Computed values

NiPd$_2$Co [I4/mmm]; DFT (PBEsol); incompressibility 212 GPa
TaRhPdZn [I$\bar{4}$m2]; PET-OMat-S (machine-learned potential); incompressibility 204 GPa
1T-VSeS [P3m1]; r²SCAN+rVV10; incompressibility 46 GPa
Ti$_6$CoCu [I4/mmm]; SevenNet-l3i5 (machine-learned potential); incompressibility 117 GPa